DFT results

A C atom (bonded to H, 2 C and Co; one of 5 alike) of intact adsorbed CoCp(CO)2 on bare Ru(0001) (coverage 0.99 per nm²) was studied in r2SCAN ΔSCF on r2SCAN+rVV10 geometries (remark: not checked against measurements; at best metastable, as a reacted form is lower), where its initial-state part of the C 1s shift (relative to C bonded to H, 2 C and Co in gaseous CoCp(CO)2, after adding the adsorbate-free surface's work function) equals 0.96 eV.